r²SCAN+rVV10 run on C11H20PPd (P-1) finished: computed least direct gap = 2.47 eV
hybrid DFT (HSE06) run on Pb(HF)2(AsF6)2 (P-1) finished: computed least direct gap = 7.35 eV, computed band gap with spin-orbit coupling = 6.98 eV, computed least direct gap with spin-orbit coupling = 7.01 eV
hybrid DFT (HSE06) run on MgCdSeS (P3m1) finished: computed least direct gap = 2.42 eV, computed band gap with spin-orbit coupling = 2.29 eV, computed least direct gap with spin-orbit coupling = 2.29 eV
hybrid DFT (HSE06) run on C2H12Fe2N2O10P2 (P2_1/c) finished: computed least direct gap = 3.82 eV
hybrid DFT (HSE06) run on Dy2VO5 (P2_1/c) (remark: 4f levels left out) finished: computed least direct gap = 3.03 eV
hybrid DFT (HSE06) run on Mg2Fe7O12 (C2/c) finished: computed least direct gap = 1.46 eV
r²SCAN+U run on LaAcCr2O8 (I-4m2) finished: computed least direct gap = 0.49 eV, computed band gap with spin-orbit coupling = 0.49 eV
hybrid DFT (HSE06) run on CeInSiS4 (P-1) finished: computed least direct gap = 2.72 eV
hybrid DFT (HSE06) run on FeAl2F9 (P-3m1) finished: computed least direct gap = 5.69 eV
hybrid DFT (HSE06) run on PuClF2 (Cmcm) finished: computed least direct gap = 3.46 eV
hybrid DFT (HSE06) run on Bi2MgMnO6 (R3) finished: computed least direct gap = 2.97 eV, computed band gap with spin-orbit coupling = 2.79 eV
hybrid DFT (HSE06) run on AlNb3(AsO4)6 (R3) finished: computed least direct gap = 4.91 eV, computed band gap with spin-orbit coupling = 4.86 eV
hybrid DFT (HSE06) run on AgZnF6 (R-3) finished: computed least direct gap = 1.67 eV
hybrid DFT (HSE06) run on KMnSe2 (P-1) finished: computed least direct gap = 1.10 eV
hybrid DFT (HSE06) run on Fr2KScI6 (Fm-3m) finished: computed least direct gap = 3.55 eV, computed band gap with spin-orbit coupling = 3.33 eV, computed least direct gap with spin-orbit coupling = 3.36 eV
hybrid DFT (HSE06) run on Sr3As4 (Fdd2) finished: computed least direct gap = 1.40 eV, computed band gap with spin-orbit coupling = 1.12 eV
r²SCAN+rVV10 run on C6H4N10S2Zn (C2/c) finished: computed least direct gap = 1.66 eV
hybrid DFT (HSE06) run on BaNdGaO4 (P2_12_12_1) (remark: 4f levels left out) finished: computed least direct gap = 5.49 eV
DFT (r2SCAN) run on Rb2H2Cl3F (Fmm2) finished: computed least direct gap = 5.50 eV
hybrid DFT (HSE06) run on Ba3CdPu2O9 (P-3m1) finished: computed least direct gap = 3.06 eV
hybrid DFT (HSE06) run on SrMgGe (Pnma) finished: computed least direct gap = 0.41 eV, computed band gap with spin-orbit coupling = 0.35 eV, computed least direct gap with spin-orbit coupling = 0.35 eV
hybrid DFT (HSE06) run on hexagonal Na3Sb finished: computed least direct gap = 1.04 eV, computed band gap with spin-orbit coupling = 0.84 eV, computed least direct gap with spin-orbit coupling = 0.84 eV [measured: band gap = 1.1 eV (hexagonal, n-type photocathode), band gap = 1.1 eV (hexagonal, Na3As type, n-type)]
hybrid DFT (HSE06) run on LiPSe2 (Cc) finished: computed least direct gap = 1.67 eV, computed band gap with spin-orbit coupling = 1.55 eV
r²SCAN+U+rVV10 run on KCaCrBr6 (P-31c) finished: computed least direct gap = 2.38 eV
hybrid DFT (HSE06) run on ordered Sr0.375Ca0.625Te (R-3m) finished: computed least direct gap = 2.32 eV, computed band gap with spin-orbit coupling = 2.02 eV, computed least direct gap with spin-orbit coupling = 2.02 eV
hybrid DFT (HSE06) run on Ag2NiVSe4 (P-42m) finished: computed least direct gap = 1.38 eV
hybrid DFT (HSE06) run on Li6PbI8 (Fm-3m) finished: computed least direct gap = 4.04 eV, computed band gap with spin-orbit coupling = 3.09 eV, computed least direct gap with spin-orbit coupling = 3.52 eV
hybrid DFT (HSE06) run on ScPaV2O8 (I-4) finished: computed least direct gap = 2.25 eV, computed band gap with spin-orbit coupling = 2.18 eV
hybrid DFT (HSE06) run on Sr3La4O9 (Cc) finished: computed least direct gap = 5.33 eV, computed band gap with spin-orbit coupling = 5.30 eV
r²SCAN+U run on Y2CoPtO6 (P21/c) finished: computed least direct gap = 2.36 eV, computed band gap with spin-orbit coupling = 2.26 eV
hybrid DFT (HSE06) run on Rb2PbO2 (P-1) finished: computed least direct gap = 2.70 eV, computed band gap with spin-orbit coupling = 2.69 eV, computed least direct gap with spin-orbit coupling = 2.69 eV
hybrid DFT (HSE06) run on TlMgScCl6 (P-31c) finished: computed least direct gap = 4.63 eV, computed band gap with spin-orbit coupling = 4.47 eV, computed least direct gap with spin-orbit coupling = 4.58 eV